Calculated properties

DFT-r2SCAN predicts that K2PtTe2 (Cmc21) has a conduction-band effective mass of 0.52 m_0.
N12 gives ordered PbS0.8Se0.2 (R-3m) (remark: doubtful) a conduction-band effective mass of 0.16 m_0.
DFT-r2SCAN predicts that ordered Mg0.2Cd0.8S0.4Te0.6 (R3m) has a conduction-band effective mass of 0.13 m_0.
WC gives ordered Ba0.5Sr0.5Mo0.5W0.5O4 (I-4m2) a conduction-band effective mass of 1.27 m_0.
MS2 gives Ba2AuP (R3m) a conduction-band effective mass of 0.42 m_0.
TASK predicts that CsScS2 (R-3m) has a conduction-band effective mass of 0.68 m_0.
DFT-r2SCAN gives Mg4ZnS5 (R3m) a conduction-band effective mass of 0.27 m_0.
r2SCAN+D3(BJ) gives ordered In2S2Te0.5Se0.5 (Imm2) a conduction-band effective mass of 0.26 m_0.
DFT-PBEsol gives ordered Ba0.25Sr0.25Ca0.5O (Cmmm) (remark: doubtful) a conduction-band effective mass of 0.55 m_0.
HISS gives AgHg2LuSe2S2 (Cm) a conduction-band effective mass of 0.14 m_0.
PBEsol+U gives ordered Mg0.5Hg0.25Zn0.25Te0.25S0.75 (Cm) a conduction-band effective mass of 0.16 m_0.
DFT-PBEsol predicts that Mg2AlNbO6 (Fm-3m) has a conduction-band effective mass of 0.31 m_0.
DFT-HSE06 gives ScAsS2 (P1) (remark: doubtful) a conduction-band effective mass of 0.51 m_0.
DFT-PBEsol predicts that Na2SrSiO4 (I-42m) has a conduction-band effective mass of 0.41 m_0.
r2SCAN+rVV10 gives SrCa2Cd3O6 (C2/m) a conduction-band effective mass of 0.30 m_0.
GLLB-SC gives BeZnPbTe3 (Cc) a conduction-band effective mass of 0.37 m_0.